We ran HSE06 with independent particles, at 248 nm on GaO3Si (P-31m, trigonal) (wavelength: 248) and found that its refractive index n at 248 nm from the HSE06 band structure (below the direct band gap) is 1.93 and its HSE06 birefringence at 248 nm (if below the direct band gap) is 0.096.